Computed values

PET-MAD-S 1.6 (machine-learned potential) predicts that Nb2Al2CN3 (Cmmm) has an enthalpy of formation of -0.87 eV/atom.